Simulation summary

Task: estimate the PET-OMat-S (machine-learned potential) result for SrTiNiAs₂ (I4̄m2, #119).
Answer: elastic tensor component C44 26.20 GPa, Poisson's ratio (Voigt–Reuss–Hill average) 0.308, v_L (polycrystal) 4.287 km s⁻¹, shear sound speed (polycrystalline) 2.259 km s⁻¹ and Debye temperature from elastic constants 274.9 K

Task: estimate the SevenNet-0 (machine-learned potential) result for RbKPtF₆ (P312, #149).
Answer: elastic tensor component C44 6.41 GPa, Poisson's ratio (Voigt–Reuss–Hill average) 0.345, v_L (polycrystal) 2.479 km s⁻¹, shear sound speed (polycrystalline) 1.207 km s⁻¹ and Debye temperature from elastic constants 145.5 K

Task: estimate the SevenNet-0 (machine-learned potential) result for Zr3Mn2Pd (P4/mmm).
Answer: elastic tensor component C44 40.41 GPa, Poisson's ratio (Voigt–Reuss–Hill average) 0.399, v_L (polycrystal) 5.350 km s⁻¹, shear sound speed (polycrystalline) 2.196 km s⁻¹ and Debye temperature from elastic constants 287.4 K

Task: estimate the MACE-MPA-0 (machine-learned potential) result for LiFeSn₂O₆ (R3, #146) (remark: not the ground state).
Answer: elastic tensor component C44 57.41 GPa, Poisson's ratio (Voigt–Reuss–Hill average) 0.289, v_L (polycrystal) 6.160 km s⁻¹, shear sound speed (polycrystalline) 3.356 km s⁻¹ and Debye temperature from elastic constants 492.5 K

Q: What does PET-OMAD-S (machine-learned potential) give for YPd5Sn (P4/mmm)?
A: The elastic tensor component C44 is 63.44 GPa, the Poisson's ratio (Voigt–Reuss–Hill average) is 0.341, the v_L (polycrystal) is 4.463 km s⁻¹, the shear sound speed (polycrystalline) is 2.194 km s⁻¹ and the Debye temperature from elastic constants is 282.1 K.

Q: What does PET-MAD-S 1.6 (machine-learned potential) give for Sc2SbTe (P-6m2)?
A: The elastic tensor component C44 is 59.66 GPa, the Poisson's ratio (Voigt–Reuss–Hill average) is 0.246, the v_L (polycrystal) is 4.722 km s⁻¹, the shear sound speed (polycrystalline) is 2.741 km s⁻¹ and the Debye temperature from elastic constants is 305.9 K.

Q: What does PET-OMAD-S (machine-learned potential) give for InCdBiBr₆ (P312, #149)?
A: The elastic tensor component C44 is 6.66 GPa, the ω_max(Γ) of the simulation cell is 148.0 cm⁻¹, the Poisson's ratio (Voigt–Reuss–Hill average) is 0.367, the v_L (polycrystal) is 2.244 km s⁻¹, the shear sound speed (polycrystalline) is 1.029 km s⁻¹ and the Debye temperature from elastic constants is 105.6 K.

Task: estimate the DFT-PBEsol result for Ag₃SO₄F (P4̄3m, #215).
Answer: elastic tensor component C44 3.15 GPa, Poisson's ratio (Voigt–Reuss–Hill average) 0.477, v_L (polycrystal) 3.642 km s⁻¹, shear sound speed (polycrystalline) 0.762 km s⁻¹ and Debye temperature from elastic constants 108.7 K

Q: What does DFT-PBEsol give for TaAs (tantalum monoarsenide) (I4₁md, #109) (at 4 GPa)?
A: The elastic tensor component C44 is 99.39 GPa, the Poisson's ratio (Voigt–Reuss–Hill average) is 0.286, the v_L (polycrystal) is 5.234 km s⁻¹, the shear sound speed (polycrystalline) is 2.867 km s⁻¹ and the Debye temperature from elastic constants is 372.0 K.

Q: What does EAM (force field) give for Mo₄Cu (I4/m, #87)?
A: The elastic tensor component C44 is 95.81 GPa, the Poisson's ratio (Voigt–Reuss–Hill average) is 0.278, the v_L (polycrystal) is 5.762 km s⁻¹, the shear sound speed (polycrystalline) is 3.193 km s⁻¹ and the Debye temperature from elastic constants is 426.8 K.

Q: What does PET-OMat-S (machine-learned potential) give for TaRhNi (P6₃/mmc, #194)?
A: The elastic tensor component C44 is 52.84 GPa, the Poisson's ratio (Voigt–Reuss–Hill average) is 0.371, the v_L (polycrystal) is 4.967 km s⁻¹, the shear sound speed (polycrystalline) is 2.247 km s⁻¹ and the Debye temperature from elastic constants is 311.9 K.

Task: estimate the MACE-MPA-0 (machine-learned potential) result for TiAgAl (P6₃/mmc, #194).
Answer: elastic tensor component C44 41.96 GPa, Poisson's ratio (Voigt–Reuss–Hill average) 0.278, v_L (polycrystal) 5.106 km s⁻¹, shear sound speed (polycrystalline) 2.833 km s⁻¹ and Debye temperature from elastic constants 368.1 K

Task: estimate the PET-OMat-S (machine-learned potential) result for MgRhNi₂C (P4/mmm, #123).
Answer: elastic tensor component C44 52.46 GPa, Poisson's ratio (Voigt–Reuss–Hill average) 0.330, v_L (polycrystal) 6.163 km s⁻¹, shear sound speed (polycrystalline) 3.102 km s⁻¹ and Debye temperature from elastic constants 454.2 K

Task: estimate the PET-OMat-S (machine-learned potential) result for RbAu₃Te₂ (P3̄m1, #164).
Answer: elastic tensor component C44 5.69 GPa, Poisson's ratio (Voigt–Reuss–Hill average) 0.357, v_L (polycrystal) 1.123 km s⁻¹, shear sound speed (polycrystalline) 0.529 km s⁻¹ and Debye temperature from elastic constants 53.22 K

Task: estimate the GFN1-xTB (tight binding) result for Sn₃Si₂ (R3m, #160).
Answer: elastic tensor component C44 17.71 GPa, ω_max(Γ) of the simulation cell 472.7 cm⁻¹, Poisson's ratio (Voigt–Reuss–Hill average) 0.353, Vickers hardness (empirical model) 3.121 GPa, v_L (polycrystal) 4.373 km s⁻¹ and shear sound speed (polycrystalline) 2.082 km s⁻¹

Task: estimate the PET-OMat-S (machine-learned potential) result for LiInSeTe (R3m, #160).
Answer: elastic tensor component C44 5.55 GPa, Poisson's ratio (Voigt–Reuss–Hill average) 0.297, v_L (polycrystal) 2.688 km s⁻¹, shear sound speed (polycrystalline) 1.445 km s⁻¹ and Debye temperature from elastic constants 153.1 K

Task: estimate the PET-OMat-S (machine-learned potential) result for Mg₂AuNi (P4/mmm, #123).
Answer: elastic tensor component C44 65.16 GPa, Poisson's ratio (Voigt–Reuss–Hill average) 0.359, v_L (polycrystal) 3.894 km s⁻¹, shear sound speed (polycrystalline) 1.825 km s⁻¹ and Debye temperature from elastic constants 242.5 K

Task: estimate the PET-OMAD-S (machine-learned potential) result for MgMoAu₂ (P4/mmm, #123).
Answer: elastic tensor component C44 93.11 GPa, Poisson's ratio (Voigt–Reuss–Hill average) 0.332, v_L (polycrystal) 4.176 km s⁻¹, shear sound speed (polycrystalline) 2.094 km s⁻¹ and Debye temperature from elastic constants 276.1 K

Q: What does PET-MAD-S 1.6 (machine-learned potential) give for InGa3Sb2As2 (R3m)?
A: The elastic tensor component C44 is 27.40 GPa, the Poisson's ratio (Voigt–Reuss–Hill average) is 0.261, the Vickers hardness (empirical model) is 4.623 GPa, the v_L (polycrystal) is 4.165 km s⁻¹, the shear sound speed (polycrystalline) is 2.367 km s⁻¹ and the Debye temperature from elastic constants is 260.4 K.

Q: What does SevenNet-0 (machine-learned potential) give for Cd₂Be₂SSe₃ (P3m1, #156)?
A: The elastic tensor component C44 is 13.90 GPa, the Poisson's ratio (Voigt–Reuss–Hill average) is 0.354, the v_L (polycrystal) is 4.221 km s⁻¹, the shear sound speed (polycrystalline) is 2.007 km s⁻¹ and the Debye temperature from elastic constants is 238.3 K.

Q: What does PET-OMAD-S (machine-learned potential) give for LaPt₂Al₃ (P6/mmm, #191)?
A: The elastic tensor component C44 is 53.50 GPa, the Poisson's ratio (Voigt–Reuss–Hill average) is 0.299, the v_L (polycrystal) is 4.519 km s⁻¹, the shear sound speed (polycrystalline) is 2.421 km s⁻¹ and the Debye temperature from elastic constants is 305.5 K.

Q: What does DFT-PBEsol give for CuHg2GaS4 (I-42m)?
A: The elastic tensor component C44 is 31.84 GPa, the Poisson's ratio (Voigt–Reuss–Hill average) is 0.353, the v_L (polycrystal) is 4.013 km s⁻¹, the shear sound speed (polycrystalline) is 1.914 km s⁻¹ and the Debye temperature from elastic constants is 230.3 K.

Task: estimate the PET-OMat-S (machine-learned potential) result for LaTi₂SnC (P4/mmm, #123).
Answer: elastic tensor component C44 25.11 GPa, Poisson's ratio (Voigt–Reuss–Hill average) 0.284, v_L (polycrystal) 5.039 km s⁻¹, shear sound speed (polycrystalline) 2.769 km s⁻¹ and Debye temperature from elastic constants 338.7 K

Q: What does SevenNet-l3i5 (machine-learned potential) give for Ti₃Fe₂Zn (P4/mmm, #123)?
A: The elastic tensor component C44 is 48.16 GPa, the Poisson's ratio (Voigt–Reuss–Hill average) is 0.357, the v_L (polycrystal) is 5.636 km s⁻¹, the shear sound speed (polycrystalline) is 2.655 km s⁻¹ and the Debye temperature from elastic constants is 371.8 K.